Calculated properties

* InGaZnO4 quenched into the amorphous state at 3 K ps⁻¹, O atom (bonded to 1 In and 1 Ga; 3.94 Å from the defect) at interstitial H (charge -1; as a hydroxyl; nearest metals Zn at 2.5 Å, Ga at 2.7 Å, Ga at 2.8 Å, Zn at 2.8 Å and In at 2.9 Å): r2SCAN (remark: not checked against measurements; a learned potential made the glass; metals trap two of the electrons, and in HSE06 such forms are almost never as stable as charge +1; without the cell's charged background, about 0.2 eV higher per unit of positive charge; with the core hole its sign may differ) O 1s XPS binding energy shift (initial-state approximation) referenced to the mean of all O sites in the defect-free film -0.70 eV, O 1s BE shift (initial state only, same atom, defective minus pristine) -0.10 eV
* amorphous mixed oxide of indium, gallium and zinc in the atomic proportions 1:3:2, O atom (bonded to 3 Ga; 3.58 Å from the defect) at interstitial H (charge -1; as a hydroxyl; nearest metals Ga at 2.3 Å, Zn at 2.5 Å, Ga at 2.8 Å, Zn at 2.8 Å and Ga at 2.9 Å): r2SCAN (remark: not checked against measurements; a learned potential made the glass; metals trap two of the electrons, and in HSE06 such forms are almost never as stable as charge +1; without the cell's charged background, about 0.2 eV higher per unit of positive charge; with the core hole its sign may differ) O 1s XPS binding energy shift (initial-state approximation) referenced to the mean of all O sites in the defect-free film -0.28 eV, O 1s BE shift (initial state only, same atom, defective minus pristine) -0.03 eV